DFT results

compound, symmetry, case, theory, remark, result
(11-20) Sc4Au3In surface, "R-3m, rhombohedral", 9.6 Å film, GGA-PBEsol, -, density of states within about 0.2 eV of the Fermi level 0.717 states/eV per atom
WTi2O6, "C222, orthorhombic", -, r²SCAN, -, lattice constant a 5.706 Å; lattice constant b 10.10 Å; lattice constant c 6.518 Å
Y6Si2SbTe3, "P-1, triclinic", -, r2SCAN+SOC, -, density of states within about 0.4 eV of the Fermi level 0.233 states/eV per atom
SbS2, C2/m, "sheet, 2 layers", r2SCAN+D3(BJ), doubtful, ionization energy 5.33 eV
FePd7, Fmmm, -, r²SCAN, -, density of states within about 0.4 eV of the Fermi level 0.874 states/eV per atom; spin polarisation near the Fermi level -33.92 %; largest spin moment on one atom 3.599 μB
wurtz-stannite Ag2CdGeS4, -, "molybdenum replacing silver, 1 in 8", vdW-DF-cx, doubtful: it includes the strain energy of another functional's geometry, substitution energy 1.98 eV
Ca4PbGeO8, "Cmmm, orthorhombic", -, r²SCAN, -, formation energy -2.42 eV per atom
(010) Au4Cu2Zn3 surface, "C2/m, monoclinic", 5.7 Å film, HISS, doubtful, density of states within about 0.2 eV of the Fermi level 0.291 states/eV per atom